Simulation summary

compound	system	method	result
gaseous LaCl3(NH3)	-	PBE0-D3(BJ)	central-atom-to-ligand La-Cl distance 2.606 Å; central-atom-to-ligand La-N distance 2.603 Å; intrinsic atomic orbital charge on the central La 1.14 e; net Bader charge on the La center 2.10 e
gaseous LaCl2(OH)	-	PBE0-D3(BJ)	central-atom-to-ligand La-Cl distance 2.609 Å; central-atom-to-ligand La-O distance 2.085 Å; intrinsic atomic orbital charge on the central La 1.26 e; net Bader charge on the La center 2.15 e
gaseous LaCl3	name: lanthanum trichloride	ωB97X-D3(BJ)	center–ligand internuclear distance R(La–Cl) 2.593 Å; ∠Cl–La–Cl 119 degrees
gaseous LaCl3(AsH3)⁻	doublet, anion of: (arsine)trichlorolanthanum	ωB97X-D3(BJ)	center–ligand internuclear distance R(La–Cl) 2.695 Å; La–As interatomic distance 3.096 Å; smallest As–La–Cl bond angle 74 degrees; maximum As-La-Cl angle 162 degrees; smallest chlorine–lanthanum–chlorine angle 113 degrees; maximum bond angle θ(Cl-La-Cl) 118 degrees
gaseous LaCl3(C2H4)	-	PBE0-D3(BJ)	central-atom-to-ligand La-Cl distance 2.591 Å; min. d(La-C) (central atom–ligand) 3.063 Å; longest La–C distance from central atom to ligand 3.067 Å; intrinsic atomic orbital charge on the central La 1.14 e; net Bader charge on the La center 2.08 e
gaseous LaCl2I	-	PBE0-D3(BJ)	central-atom-to-ligand La-Cl distance 2.563 Å; central-atom-to-ligand La-I distance 2.970 Å; intrinsic atomic orbital charge on the central La 1.13 e; net Bader charge on the La center 2.05 e